At the r²SCAN level, Y3Mg3Ir2Pt in P-62m shows a mean atoms-in-molecules (AIM) charge on Y of 1.64 e, a mean atoms-in-molecules (AIM) charge on Mg of 1.46 e, a mean atoms-in-molecules (AIM) charge on Ir of -2.97 e and a mean atoms-in-molecules (AIM) charge on Pt of -3.38 e.
At the r2SCAN+U level, Ti5O8 in P1 shows a mean atoms-in-molecules (AIM) charge on Ti of 2.11 e and a mean atoms-in-molecules (AIM) charge on O of -1.32 e.